{"compound": "zirconium titanium nitride (ZrTi2N3)", "space_group": "C2/c, No. 15", "method": "r2SCAN", "formation energy per atom [eV atom⁻¹]": -1.93}